Computed values

Formula  Symmetry  Case  observed  Functional  Remark  Result
orthorhombic Ta3As5  Pmmm  -  -  PBE  -  V/N 17.3 Å3/atom
rhombohedral ordered PbTe0.5S0.5  R-3m  fixed In2TeS cell  -  r²SCAN  -  calculated direct band gap 0.388 eV
Pt7PdGeSi7  Pm  +3% biaxial strain in the (001) plane  -  PBEsol  -  lattice constant a 5.769 Å; unit-cell parameter b 3.701 Å; unit cell dimension c 11.59 Å; mass per unit volume 11.68 g/cm^3; mean nearest-neighbour distance 2.435 Å; shortest Si–neighbor distance in the first coordination shell 2.412 Å
hexagonal NbWS4  P-6m2  -  -  MACE-MPA-0 (machine-learned potential)  doubtful: it includes the strain energy of another functional's geometry  formation energy -0.89 eV per atom
tetragonal AlNbO4  P-4m2  -  -  PET-OMat-S+D3(BJ) (machine-learned potential)  -  V/N 10.0 Å3/atom
tetragonal ordered ZnSe0.8Te0.2  I-4m2  -  -  PBEsol  -  formation energy -0.60 eV per atom
monoclinic CoAgCu4  Pm  -  -  PBEsol  -  mass per unit volume 9.601 g/cm^3; mean nearest-neighbour distance 2.507 Å; lattice constant a 4.475 Å; unit-cell parameter b 2.574 Å; unit cell dimension c 6.322 Å; β (conventional cell) 91.05 degrees
orthorhombic CoCu2Al3  Fmm2  under 5 GPa pressure  -  CHGNet 0.3.0 (machine-learned potential)  doubtful: it relaxed to a cell whose proportions differ from the given one's by over 8%  V/N 13.2 Å3/atom
Zr2Sn2TeS3Se4  -  isolated sheet  -  PBEsol  doubtful  electron affinity χ 5.74 eV
ZrSi3O8  Fmm2  -  -  PBE  doubtful  hole eff. mass (directional harmonic avg.) 1.998 m_e
hexagonal ordered Ta0.4Nb0.6N  P-6m2  -  -  PET-OMat-S (machine-learned potential)  -  lowest zone-centre optic mode frequency (negative when imaginary) 84.50 cm^-1
rhombohedral SnI2  R-3m  fixed PbI2 cell  -  rVV10  -  mean nearest-neighbour distance 3.252 Å; average Sn-site bond length (6 nearest neighbors) 3.252 Å
La2Co3Al9  Cmcm  -  -  PBE  -  formation energy -0.49 eV per atom
rhombohedral BaCdF2Cl2  R-3m  -  -  PBE+D3(BJ)  -  V/N 24.5 Å3/atom
orthorhombic VGeSn  Fdd2  -  -  SevenNet-l3i5 (machine-learned potential)  -  V/N 17.8 Å3/atom
orthorhombic NbSnReWS8  Pmm2  -  -  r2SCAN+D3(BJ)  -  formation energy -0.63 eV per atom
orthorhombic IrWO5  Amm2  -  -  r²SCAN  doubtful: it includes the strain energy of another functional's geometry  formation energy -1.49 eV per atom
W2CSi  R-3m  -  -  PBEsol  -  DOS within ~0.2 eV of EF 0.622 states/eV per atom; Fermi-surface average of vF 5.146 10⁵ m/s
NaAgGeS3  P21  -  -  r²SCAN  -  V/N 23.7 Å3/atom
rocksalt VC  -  -  Poisson's ratio 0.22 (298 K)  SCAN  -  elastic stiffness coefficient c44 247.4 GPa; VRH Poisson's ratio 0.203; longitudinal sound speed in the polycrystalline material 10.67 km s⁻¹; polycrystalline transverse sound velocity 6.513 km s⁻¹; θD^el 1033 K
monoclinic Ni3Cu3Sn2  Pm  uniaxially strained by +1.5% along [001]  -  PBEsol  -  lattice constant a 5.269 Å; unit-cell parameter b 4.230 Å; unit cell dimension c 5.401 Å; mass per unit volume 9.568 g/cm^3; mean nearest-neighbour distance 2.543 Å; shortest Ni–neighbor distance in the first coordination shell 2.533 Å
tetragonal Cd2ZnSe3  I-4m2  under biaxial strain of -3% in the (001) plane  -  MACE-MPA-0+D3(BJ) (machine-learned potential)  -  E_strain 6.124 meV/atom; mean biaxial stress (tension positive) -1.296 GPa
monoclinic PdPt3GeSi3  Pm  -  -  WC  -  calculated energy band gap 0.00 eV
trigonal CoZn5O6  P3m1  -  -  SevenNet-l3i5 (machine-learned potential)  -  V/N 12.4 Å3/atom